{"compound": "Ti2P4TeSe11", "space_group": "P1", "method": "r2SCANh", "computed minimum direct band gap [eV]": 1.87, "computed E_g^SOC [eV]": 1.79, "D_calc [g/cm^3]": 3.71, "energy relative to the most stable decomposition products [meV/atom]": 17}
{"compound": "CuGa2Si2", "space_group": "No. 63", "method": "r²SCAN", "formation energy [eV per atom]": -0.02}
{"compound": "MgGa2As2", "space_group": "No. 166", "method": "r2SCAN+rVV10", "volume per atom [Å³ per atom]": 21.0}
{"compound": "Si3P2H6", "space_group": "No. 199", "method": "r²SCAN", "magnetic moment [μ_B/atom]": 0.00}
{"compound": "MgSe", "space_group": "No. 225", "method": "DD-RSH-CAM with spin-orbit coupling", "computed smallest vertical gap relative to the band gap E_g, both from DD-RSH-CAM [eV]": 0.00}
{"compound": "Ca3Co3Fe2O12", "space_group": "No. 230", "method": "the RPA on the spins' coupling (on r2SCAN+U's orbitals)", "E_AFM − E_FM (RPA) [meV per magnetic atom]": -413, "RPA cation–anion–cation exchange constant [meV]": -86.0}
{"compound": "HfSe6(P2Se6)", "space_group": "No. 1", "method": "r2SCAN+rVV10", "formation energy [eV per atom]": -0.33}
{"compound": "AlSi5B23", "space_group": "No. 1", "method": "r2SCAN+rVV10", "volume per atom [Å³ per atom]": 9.7}